Computed values

intermetallic Zr<sub>9</sub>Mo<sub>4</sub>Ni in P6<sub>3</sub>/mmc, No. 194
functional: r2SCAN meta-GGA
unscreened Drude plasma frequency ħω_p: 1.96 eV
lowest bare plasma energy over all polarisations: 1.88 eV
lowest bulk plasmon energy: 10.04 eV
plasmonic FOM (−Re ε/Im ε) at 633 nm: 0.12
solar absorptivity of the opaque material: 37 %
light transmittance τ<sub>v</sub> of a 10 nm layer: 17 %